{"compound": "ScSe2", "system": "slab model of the (001) surface, approximately 10 Å thick", "method": "DFT-HSE06", "calculated band gap [eV]": 1.8}
{"compound": "Au2AgIn2", "space_group": "Pmmn", "method": "DFT-PBEsol", "calculated band gap [eV]": 0.0}